1. dissociation of adsorbed SiH3CH3 into SiH2CH3* and H* on Si-terminated NbSi2(10-12) bearing 7.8 CH3 per nm², slab cell with a surface area of 1.53 nm²: rev-vdW-DF2 (remark: the barrier may be far too high, as the path may not begin at the reactant's lowest pose; the surface itself rearranges; the layer rearranges into a higher form than its reference, and a lower one may exist; may include a further rebuilding of the surface) transition-state Si–H bond length for the bond being broken 2.13 Å, TS imaginary mode frequency with a frozen slab (absolute value) 292 1/cm, q_ads(TS), net Bader charge -0.65 e, ZPVE correction to the forward barrier height -0.06 eV
2. the reaction SiHCl3* → SiCl3* + H* on Si-terminated TaSi2(10-12) precovered with 7.9 Br per nm², 1.53 nm² cell: rev-vdW-DF2 (remark: the layer has a lower arrangement that the search missed; the barrier may be too high, as the path starts above the reactants' lowest state; the surface itself rearranges; the layer rearranges into a higher form than its reference, and a lower one may exist; may include a further rebuilding of the surface) transition-state Si–H bond length for the bond being broken 2.14 Å, TS imaginary mode frequency with a frozen slab (absolute value) 272 1/cm, q_ads(TS), net Bader charge -0.70 e, ZPVE correction to the forward barrier height -0.11 eV
3. H loss from SiHCl3* to give SiCl3* and H* on the Si-terminated (110) facet of Mo3Si already carrying 8.9 Cl adatoms per nm², slab cell with a surface area of 1.35 nm²: rev-vdW-DF2 (remark: the layer rearranges into a higher form than its reference, and a lower one may exist; DFT didn't follow the whole path) transition-state Si–H bond length for the bond being broken 1.66 Å, TS imaginary mode frequency with a frozen slab (absolute value) 90 1/cm, q_ads(TS), net Bader charge -0.14 e, ZPVE correction to the forward barrier height -0.05 eV